Fe4CeB4 (P42/n)
functional: r2SCAN meta-GGA
states at the Fermi level: 0.88 per eV per atom